Calculated properties

- sublimation Ga2(C5H4N)2(Me)4(s) → Ga2(C5H4N)2(Me)4(g) (C5H4N has SMILES [c-]1ccccn1), molecular solid with C2/c symmetry, 4-formula-unit primitive cell, idealized ordered version of a disordered crystal: PBE0-D4//rev-vdW-DF2 (remark: the same calculation in rev-vdW-DF2 missed its lab check on differences between like compounds) static sublimation energy (no vibrations) 124.6 kJ/mol, sublimation enthalpy at 298 K 120.3 kJ/mol, D4 dispersion part of the static sublimation energy 130.8 kJ/mol
- surface reaction MoBr₄_ad → MoBr₃_ad + Br_ad on Si-terminated Mo₃Si(110) in the presence of 5.9 coadsorbed I per nm², cell cross-section 1.35 nm^2: r2SCAN+rVV10//rev-vdW-DF2 (remark: the same calculation in rev-vdW-DF2 missed its lab check on clean surfaces' barriers; an adsorbed state may be short-lived) activation barrier from the adsorbed reactant 0.62 eV
- Cl-substituted ZnTe (F-43m, Te-site dopant fraction 6.25%, dopant concentration 1.1×10²¹ cm⁻³), periodically arranged neutral impurities, cell dimensions from r2SCAN+rVV10 for the undoped crystal, no spin-orbit interaction: r²SCAN (remark: the same calculation in HSE06 missed its lab check) calculated change in the band gap (undoped host with as many electrons in jellium) -0.015 eV
- rutile TiO2 (P42/mnm), Al on Ti's site, net spin 2 μB at charge +1 and 1 μB at charge 0: HISS + one-dimensional multiphonon theory with HSE06 coupling (remark: depends on the cell's size; the host also self-traps holes; from an extrapolated curve; such values missed their lab check badly, and real capture can be far faster) direct multiphonon capture cross-section at 300 K (hole capture at charge 0) 1.7e-15 cm²